First-principles data

Within DFT-PBEsol, Zr<sub>3</sub>VSb<sub>2</sub>As<sub>2</sub> in No. 187 is found to have an E<sub>f</sub> of -0.83 eV/atom.

Sn<sub>3</sub>As<sub>2</sub>Se<sub>3</sub>Te<sub>3</sub> in No. 12 was studied in DFT-PBEsol, where its E<sub>f</sub> equals -0.13 eV/atom.

Zr<sub>4</sub>AsSe<sub>5</sub> in No. 12 was studied in DFT-HSE06, where its E<sub>f</sub> equals -1.48 eV/atom.

Within RPA@r2SCAN, In2TeSe in P63mc is found to have an E<sub>f</sub> of -0.49 eV/atom.

GeP<sub>2</sub>O<sub>6</sub>F<sub>2</sub> in No. 147 was studied in rev-vdW-DF2, where its E<sub>f</sub> equals -2.26 eV/atom.

Ca4Ir2Ni2AlGa in C2 was studied in DFT-r2SCAN (remark: doubtful: it includes the strain energy of another functional's geometry), where its E<sub>f</sub> equals -0.50 eV/atom.

Within DFT-r2SCAN, GaBPAs in Pmm2 is found to have an E<sub>f</sub> of -0.17 eV/atom.

rubidium magnesium hydride (Rb<sub>2</sub>MgH<sub>4</sub>) in No. 139 was studied in DFT (LDA) (remark: doubtful: it includes the strain energy of another functional's geometry), where its E<sub>f</sub> equals -0.38 eV/atom.

In<sub>2</sub>PSb in No. 115 was studied in vdW-DF3-opt2, where its E<sub>f</sub> equals 0.12 eV/atom.

Within DFT (LDA), InSb3Se2Te4 in Imm2 (remark: doubtful: it includes the strain energy of another functional's geometry) is found to have an E<sub>f</sub> of -0.08 eV/atom.

Within r2SCAN+SOC, intermetallic Sc<sub>4</sub>ZrAg in No. 123 is found to have an E<sub>f</sub> of -0.06 eV/atom.

Within r2SCAN+D4, C<sub>7</sub>H<sub>7</sub>FO<sub>4</sub> in No. 2 (remark: doubtful: it includes the strain energy of another functional's geometry) is found to have an E<sub>f</sub> of -0.65 eV/atom.